Simulation summary

Formula & Case & Theory & Remark & Electric quadrupole coupling constant C_Q of the O-17 nucleus [MHz] \\
\hline
melt-quenched amorphous InGaZnO4 (quench rate 270 K/ps) & O atom (bonded to 2 Ga and 2 Zn; 2.99 Å from the defect) at interstitial H (charge -1; as a hydroxyl; nearest metals Ga at 2.2 Å, Ga at 2.3 Å, Ga at 2.6 Å, Zn at 2.7 Å and Ga at 2.8 Å) & HSE06 on r2SCAN geometries & such values missed their lab check; a learned potential made the glass; metals trap two of the electrons, and in HSE06 such forms are almost never as stable as charge +1; includes a lasting rearrangement of the glass & -3.63 \\